First-principles data

Within PBEsol ΔSCF on HSE06 geometries, a Hf atom (bonded to 5 O at 1.98 to 2.25 Å; 2.3 Å from the defect's centre; 2.0 Å into the amorphous HfO2 from the interface) at an O vacancy (charge +2; 3.1 Å into the amorphous HfO2 from the interface) in a stack of amorphous Al2O3 capped with amorphous HfO2 (remark: atoms' shifts narrowly missed their lab check; one small model of the interface; the frozen core made Hf's shifts 21% too large in test molecules) is found to have a core-level shift (CLS) of Hf 4f from its mean binding energy inside the pristine (defect-free) amorphous HfO2 of 1.11 eV, a Hf 4f binding energy shift due to initial-state effects, relative to the line averaged over the interior of the amorphous HfO2 before the defect is introduced of 1.01 eV and a final-state relaxation component of the hafnium 4f photoemission shift from the average line inside the amorphous HfO2 before the defect is introduced of 0.10 eV.
La on Hf's site next to a vacancy of O in monoclinic HfO2 [P21/c] (charge +1, on the O site with 3 Hf at 2.04 to 2.14 Å, atom: Hf with 6 O at 2.02 to 2.15 Å, 2.3 Å from the defect) was studied in PBEsol ΔSCF on r2SCAN geometries (remark: such values missed their lab check, which had only other elements; the frozen core may make Hf's shifts 10 to 20% too large), where its change in hafnium 4f binding energy from its perfect-crystal value equals 0.44 eV.
A Hf atom (bonded to 8 O at 2.02 to 2.52 Å; 2.3 Å from the defect's centre; 1.1 Å into the monoclinic HfO2 from the interface) at an O vacancy (charge +2; 1.8 Å into the monoclinic HfO2 from the interface) in a stack of monoclinic HfO2(001) on amorphous SiO2 was studied in HSE06 ΔSCF (remark: atoms' shifts narrowly missed their lab check; one small model of the interface; atoms move off their sites; the frozen core made Hf's shifts 21% too large in test molecules), where its Hf 4f BE shift vs. the same atom without the defect equals 1.34 eV.
Within PBEsol ΔSCF on r2SCAN geometries, gallium on the hafnium site next to nitrogen on the oxygen site (Ga_{Hf}–N_{O}) in monoclinic HfZrO4 [Pc, monoclinic] (polar orthorhombic phase, Hf and Zr in alternate (001) planes, charge -2, on the O site with 2 Hf at 2.12 to 2.24 Å and 2 Zr at 2.15 to 2.26 Å, atom: Hf with 6 O at 2.04 to 2.30 Å and 1 N at 2.19 Å, 2.2 Å from the defect) (remark: such values missed their lab check, which had only other elements; the frozen core may make Hf's shifts 10 to 20% too large) is found to have a change in hafnium 4f binding energy from its perfect-crystal value of -0.69 eV.